DFT results

According to HSE06, the Mg-vacancy pair (Mg_Hf–v_O) in ferroelectric orthorhombic HfO2 (charge +1, spin 1/2, on the O site with 3 Hf at a mean 2.10 Å, about C1 symmetry, nucleus: O with 3 Hf at 2.09 to 2.12 Å, 2.62 Å from the atom with the most spin) (remark: this charge is never the stable one; the electron may be partly the host's own) has an isotropic ¹⁷O hyperfine coupling a of -5.47 MHz, an axial ¹⁷O hyperfine coupling b (A∥ = a + 2b) of -5.34 MHz, a quadrupole coupling eQVzz/h of ¹⁷O of 1.14 MHz, a field-gradient asymmetry η of 0.46, a net spin on the atom (in its Voronoi cell) of 0.028 electrons and a net s spin on the atom (in its PAW sphere) of 0.001 electrons.